compound	system	theory	average length of the stretching bonds [Å]	Cartesian interatomic force constant along the bond [eV/Å²]	hydrogen-to-oxygen distance in the hydrogen bond [Å]
α-cristobalite SiO$_{2}$(101) surface with 4.9 single silanol groups per nm²	band of the O-H stretch of weakly hydrogen-bonded OH bonded to Si (the higher in wavenumber of 2 such; 2 modes per cell) at the reacting site before the step O-H* + Ir(EtCp)(cod) → O-Ir(cod)* + EtCpH (cod = 1,5-cyclooctadiene), 1.6 nm² cell	r2SCAN+rVV10	0.964	48.9	2.55